Calculated properties

At the SevenNet-0 (machine-learned potential) level, the (11-20) surface of Ta4Al2CN (P-3m1) (4.5 Å film) shows a surface energy γ of 2.15 J/m2.
According to SevenNet-0 (machine-learned potential), the (100) face of monoclinic Au2Ag8In (C2/m) (14.2 Å thick layer) has a surface energy γ of 0.82 J/m2.
According to BEEF-vdW, the (10-10) face of hexagonal YbNiAl (P-62m) (22.8 Å thick layer) (remark: doubtful: it includes the strain energy of another functional's geometry) has a surface energy γ of 1.13 J/m2.
At the HSE06 level, the (101) face of CuAu-type NbIr (9.1 Å thick layer) (remark: doubtful: it includes the strain energy of another functional's geometry) shows a surface energy γ of 2.60 J/m2.
According to HSE06, the (10-10) face of trigonal Ta4W2Mo3 (P-3m1) (15.6 Å thick layer) (remark: doubtful: it includes the strain energy of another functional's geometry) has a surface energy γ of 3.51 J/m2.
At the HSE06 level, the (110) face of tetragonal MgSc2Mn (P4/mmm) (4.5 Å thick layer) (remark: doubtful: it includes the strain energy of another functional's geometry) shows a surface energy γ of 0.96 J/m2.
According to PBEsol, the (100) face of orthorhombic VPd5 (Cmmm) (3.8 Å thick layer) has a surface energy γ of 1.92 J/m2.
According to r2SCAN, the (100) face of monoclinic Pd8AuZn2 (C2/m) (13.1 Å thick layer) has a surface energy γ of 1.69 J/m2.
At the r2SCAN+SOC level, the (110) face of tetragonal Y5CuTe4 (I4/m) (13.4 Å thick layer) (remark: doubtful: it includes the strain energy of another functional's geometry) shows a surface energy γ of 0.57 J/m2.
According to PBEsol, the (100) face of monoclinic H2V2O5 (C2/m) (6.0 Å thick layer) has a surface energy γ of 0.47 J/m2.
At the PET-MAD-S 1.6 (machine-learned potential) level, the (101) face of γ-zirconium monohydride (8.1 Å thick layer) shows a surface energy γ of 1.58 J/m2.
According to TPSS, the (100) face of orthorhombic CrAsTe (Pca21) (12.6 Å thick layer) (remark: doubtful: it includes the strain energy of another functional's geometry) has a surface energy γ of 0.70 J/m2.
According to optPBE-vdW, the (100) face of monoclinic Mn4GaAl5 (C2/m) (17.7 Å thick layer) (remark: doubtful: it includes the strain energy of another functional's geometry) has a surface energy γ of 1.93 J/m2.
According to r2SCAN, the (001) face of orthorhombic MgHf2O5 (Cmcm) (5.2 Å thick layer) has a surface energy γ of 1.99 J/m2.
According to LDA, the (100) face of monoclinic Ca2Cu2Ga (C2/c) (13.7 Å thick layer) (remark: doubtful: it includes the strain energy of another functional's geometry) has a surface energy γ of 0.87 J/m2.
At the MS-B86bl level, the (11-20) surface of CuAl3 (R-3m) (5.6 Å film) (remark: doubtful: it includes the strain energy of another functional's geometry) shows a surface energy γ of 1.08 J/m2.